{"formula": "ordered Hf₀.₂₅Ti₀.₇₅O₂", "sg": "Cmmm", "case": "ε_biax = +3% in the (100) plane, all other strains zero", "xc": "GLLB-SC", "hole eff. mass (directional harmonic avg.) [m_e]": 3.196}